Formula  Space group  Case  Theory  Remark  Result
Ge atom dissolved interstitially in amorphous SiBCN with 8% H content  -  q = +4, EF = Eg/2 above the VBM, average of the lowest-energy sites of all cells  PBEsol on r2SCAN geometries  not checked against measurements; the glass is a bond-switching model; the guest binds to a flaw of the glass in some cells; charge or spin leaves the guest in some cells; the glass settled further in some cells; this method may prefer other sites  incorporation energy with respect to bulk Ge 4.64 eV; solution energy with a gas-phase Ge atom as reference 0.49 eV
Ni3Si (trinickel silicide)  Pm-3m, No. 221  V_Si–S complex, S uptake from H2S with H2 evolution, at a site bordered by 12 Ni, counting the cost of creating the vacancy by moving one Si to its elemental phase  RPBE on rescaled r2SCAN geometries  not checked against measurements  E_sol (no ZPE) 2.80 eV; ΔE_sol (with r2SCAN ZPE correction) 2.69 eV
an extra Ni atom in amorphous HfAl2O5  -  charge -1, Fermi level at mid-gap, mean over cells' lowest sites  r2SCAN meta-GGA  not checked against measurements; a learned potential made the glass; the glass settled further in some cells  incorporation energy with respect to bulk Ni 3.32 eV; solution energy with a gas-phase Ni atom as reference -1.27 eV
ZrN (zirconium mononitride)  Fm-3m, No. 225  substitutional beryllium on the nitrogen site, chemical potentials bounded by the elemental phases or spontaneous vacancy formation, competing compounds not considered  PBEsol on r2SCAN geometries  not checked against measurements  solution energy of Be under Zr-rich conditions, relative to bulk Be 1.67 eV; solution energy of Be under N-rich conditions, relative to bulk Be 4.64 eV
Sn interstitial in a-Ru72B28  -  relaxation started from the biggest holes in the network, averaged over sites  PBEsol on r2SCAN geometries  not checked against measurements; a learned potential made the glass  incorporation energy with respect to bulk Sn 0.79 eV
intermetallic ScAl  Pm-3m, No. 221  substitutional indium on the scandium site  PBEsol on r2SCAN geometries  not checked against measurements  heat of solution of indium (references: bulk In and bulk Sc) 1.26 eV
Co interstitial in a-Y2O3  -  q = +1, EF = Eg/2 above the VBM, average of the lowest-energy sites of all cells  DD-PBE0 on r2SCAN geometries  not checked against measurements; a learned potential made the glass; the glass settled further in some cells  solution energy with a gas-phase Co atom as reference -3.35 eV
titanium aluminum carbide (Ti2AlC)  P63/mmc, No. 194  substitutional antimony on the carbon site  RPBE on r2SCAN geometries  not checked against measurements  dissolution energy of Sb with bulk Sb and diamond as reference states 6.39 eV
Be interstitial in a-TiB2  -  relaxation started from the biggest holes in the network, averaged over sites  PBEsol on r2SCAN geometries  not checked against measurements; a learned potential made the glass; the glass settled further at some sites  incorporation energy with respect to bulk Be -0.20 eV
TiSi2  Cmcm  Ir on Ti's site  PBEsol on r2SCAN geometries  not checked against measurements  heat of solution of iridium (references: bulk Ir and bulk Ti) 2.54 eV
ZrSi2 (zirconium disilicide)  Cmcm, No. 63  substitutional rhodium on the zirconium site  optB86b-vdW on r2SCAN geometries  not checked against measurements  heat of solution of rhodium (references: bulk Rh and bulk Zr) 2.16 eV
WSi2  I4/mmm  K on Si's site  RPBE on r2SCAN geometries  not checked against measurements; may not be converged with the cell's size  heat of solution of potassium (references: bulk K and bulk Si) 7.11 eV
V2AlC  P63/mmc  interstitial Ni  r2SCAN meta-GGA  not checked against measurements  heat of solution of Ni from bulk nickel 1.45 eV
NbN (niobium mononitride)  P-6m2, No. 187  substitutional zinc on the nitrogen site  r2SCAN meta-GGA  not checked against measurements  defect formation energy of dissolved Zn, chemical potentials set by bulk Zn and N2 8.81 eV
Ti3SiC2 (titanium silicocarbide)  P63/mmc, No. 194  zinc in an interstitial position  RPBE on r2SCAN geometries  not checked against measurements  heat of solution of Zn from bulk zinc 1.35 eV
vitreous TiSi2O6  -  one Ar atom, at the minimum-energy site of one simulation cell, centre 3.26 Å from the closest atom of the guest-free glass, closest contact Ar···O = 3.33 Å  r2SCAN+rVV10  not checked against measurements; a learned potential made the glass; bonds of the glass change  dissolution energy (referenced to the free gas, negative if favorable) -0.28 eV; ZPE correction to E_sol 0.01 eV